{"compound": "Al2O3(010) surface", "space_group": "P2_1/c", "system": "18.0 Å slab", "method": "rVV10", "ionization energy [eV]": 7.38}
{"compound": "Zr2TaFe", "system": "(110) film, about 9 Å thick, with Co for the outermost Fe", "method": "BLYP", "E_vac − E_F [eV]": 2.89}
{"compound": "Al3Ga2NiSc3", "space_group": "P31m", "system": "Hg at the Ga position, 1 of 6 replaced", "method": "HSE", "remark": "doubtful: it includes the strain energy of another functional's geometry", "ΔE_sub [eV]": 0.78}
{"compound": "AgPSe(100) surface", "space_group": "Pnma", "system": "6.1 Å slab", "method": "GGA-PBEsol", "E_vac − E_F [eV]": 4.55}
{"compound": "GaAuTe3(010) surface", "space_group": "P-1", "system": "6.4 Å slab", "method": "HISS", "electron affinity χ [eV]": 4.08}
{"compound": "Al", "system": "film with its surfaces parallel to the (001) planes, around 12 angstroms thick, outermost aluminum swapped out for nickel", "method": "LDA", "E_vac − E_F [eV]": 4.80}
{"compound": "Ga3ZnCa(100) surface", "space_group": "I4mm", "system": "4.1 Å slab", "method": "r2SCAN+SOC", "E_vac − E_F [eV]": 4.09}
{"compound": "CuPtLa3", "space_group": "C2/m", "method": "GGA-PBEsol", "volume per atom [Å3/atom]": 26.7}
{"compound": "AlFe", "space_group": "Pm-3m", "system": "Au at the Fe position, 1 of 16 replaced", "method": "GGA-PBEsol", "ΔE_sub [eV]": -0.10}
{"compound": "Nb3Mo2", "space_group": "I4/mmm", "method": "r2SCAN-L", "N(E) within ~0.4 eV of E_F [states/eV per atom]": 0.852}
{"compound": "Rb4CsI5", "space_group": "R-3m", "method": "r²SCAN", "theoretical direct band gap [eV]": 4.436}
{"compound": "BiSrCsBr6", "space_group": "P312", "method": "GGA-PBEsol", "shear modulus (VRH average) [GPa]": 3.11, "VRH-averaged elastic modulus E [GPa]": 8.39, "elastic constant C11 [GPa]": 18.44, "elastic constant C12 [GPa]": 12.09, "elastic constant C13 [GPa]": 7.14}
{"compound": "Mo2WTaC4", "space_group": "P3m1", "method": "HSE", "N(E) within ~0.4 eV of E_F [states/eV per atom]": 0.267}
{"compound": "In2Ga5P3Sb4", "space_group": "P1", "system": "Mg substituting for Ga (site 3 of 5), 1 in 15", "method": "SOGGA", "remark": "doubtful: it includes the strain energy of another functional's geometry", "ΔE_sub [eV]": 0.52}
{"compound": "Ag3VS3Se", "space_group": "R3m", "system": "neutral Ag interstitial, 32-atom cell", "method": "GGA-PBEsol", "net spin magnetic moment per cell [Bohr magnetons]": 1, "largest on-site spin moment [Bohr magnetons]": 0.291}
{"compound": "Ba3ScNb2O9", "space_group": "P-3m1", "system": "neutral O vacancy (next to 1 Nb and 1 Sc), 30-atom cell", "method": "optPBE-vdW", "N(E) within ~0.4 eV of E_F [states/eV per atom]": 0.300}
{"compound": "Si3CSn2", "space_group": "Cm", "method": "r²SCAN", "cell parameter a [Å]": 12.66, "cell length b [Å]": 3.868, "c-axis length [Å]": 5.510, "density [g/cc]": 4.539, "avg. NN distance r_NN [Å]": 2.147, "conventional unit-cell parameter β [deg]": 115.2}
{"compound": "RuAl2", "space_group": "Fddd", "system": "(001) surface, 6.6 Å film", "method": "PET-OMat-S+D3(BJ) (machine-learned potential)", "specific surface energy [J m⁻²]": 2.23}
{"compound": "Hf3C2Si", "space_group": "P63/mmc", "system": "neutral Hf vacancy (6-fold site), 36-atom cell, from the pure elements", "method": "SevenNet-0 (machine-learned potential)", "E_form [eV]": 6.51}
{"compound": "Pd14VSc", "space_group": "P4/mmm", "system": "neutral missing Pd atom (site 4 of 5), periodic cell with 32 atoms", "method": "GGA-PBEsol", "N(E) within ~0.4 eV of E_F [states/eV per atom]": 1.107, "degree of spin polarisation around E_F [%]": 3.28, "net spin magnetic moment per cell [Bohr magnetons]": 0.541, "largest on-site spin moment [Bohr magnetons]": 0.282}
{"compound": "Al2Ga3InN6", "space_group": "Pmm2", "system": "O at the N position (site 2 of 4), 1 of 12 replaced", "method": "LDA", "remark": "doubtful: it includes the strain energy of another functional's geometry", "ΔE_sub [eV]": -1.39}
{"compound": "Cu4Ag5", "space_group": "I4/mmm", "system": "Ni at the Cu position (8-fold site), doped with 6.25% nickel", "method": "r2SCAN+rVV10", "N(E) within ~0.4 eV of E_F [states/eV per atom]": 0.315}
{"compound": "AlCrTi4C2", "space_group": "P-6m2", "method": "GGA-PBEsol", "speed of sound (shear waves, polycrystal) [km/s]": 4.484, "Debye temperature from elastic constants [K]": 627.6}
{"compound": "Sn6Ir4Zr", "system": "film with its surfaces parallel to the (001) planes, around 10 Å in thickness, indices relative to the ordered structure's axes", "method": "mBEEF", "E_vac − E_F [eV]": 4.86}